## GaSb (space group F-43m) doped with 5.5×10²⁰ cm⁻³ P occupying 3.12% of the Sb sublattice, ordered array of charge-neutral dopants, undoped lattice constants from r2SCAN+rVV10
DFT-r2SCAN results
remark: not checked against measurements
calculated strain-induced band-gap shift (dopant lattice strain only): 0.079 eV

## GaAs (space group F-43m) doped with 6.9×10²⁰ cm⁻³ Sn occupying 3.12% of the As sublattice, periodically doped with neutral impurities, r2SCAN cell parameters from before doping
DFT-r2SCAN results
remark: not checked against measurements
calculated strain-induced band-gap shift (dopant lattice strain only): -0.069 eV